r²SCAN gives α-MnAs [P6₃/mmc] an a of 3.749 Å and a lattice parameter c of 5.711 Å. As measured, it has a = 3.71, c = 5.691 Å (NiAs type, 293 K).